clean (100) surface of TiN, reaction Mo(cht)(CO)3 → Mo(cht)(CO)2* + CO* (and then CO leaves to the gas; Mo(cht)(CO)3 = tricarbonyl(cycloheptatriene)molybdenum) at a full inhibitor layer of pyridine (bound by pyridine → C5H4N* + ½ H2; 4.5 per nm²), less one molecule per cell,, 1.78 nm² surface unit cell, gas-phase pressure of 10 Pa / transition-state theory on rev-vdW-DF2//r²SCAN+rVV10 (remark: not checked against measurements; a spectator ligand has slipped on or left its metal; an unconfirmed saddle; its electronic state is in doubt; with estimated vibrations) / Arrhenius Ea of the reaction from the adsorbed state at 250 °C: 1.90 eV / log10 of the first-order rate constant for reaction of the adsorbed species, in s⁻¹, at 250 °C: -7.5